When ordered In₀.₅Ga₀.₅S₀.₅Se₀.₅ (space group R3m) (+1.6% biaxial strain in the (0001) plane) is calculated with PBE+D3(BJ), the ε_zz (z normal to the (0001) plane) is -1.085 %.
When ordered Ge₀.₆Si₀.₄ (space group R3m) (-1.6% biaxial strain in the (0001) plane) is calculated with DFT-PBE, the ε_zz (z normal to the (0001) plane) is 0.584 %.
We ran DFT-PBEsol on 4H-SiC (-0.5% biaxial strain in the (0001) plane) and found that its ε_zz (z normal to the (0001) plane) is 0.106 %.
When K5CuSe3 (space group P-62m) (+0.75% biaxial strain in the (0001) plane) is calculated with DFT-PBEsol, the ε_zz (z normal to the (0001) plane) is -0.039 %.
When RhPt (space group R-3m) (-1.6% biaxial strain in the (0001) plane) is calculated with DFT-PBEsol, the ε_zz (z normal to the (0001) plane) is 1.419 %.
We ran DFT-PBEsol on ordered K₀.₅Na₀.₅I (space group R3̄m) (+1.5% biaxial strain in the (0001) plane) and found that its ε_zz (z normal to the (0001) plane) is -1.537 %.
We ran r2SCAN+rVV10 on Ge₂C₃ (space group R3m) (-1.5% biaxial strain in the (0001) plane) and found that its ε_zz (z normal to the (0001) plane) is -0.086 %.
We ran DFT-PBEsol on Ca₂BaF₆ (space group P3̄m1) (+0.8% biaxial strain in the (0001) plane) and found that its ε_zz (z normal to the (0001) plane) is -0.717 %.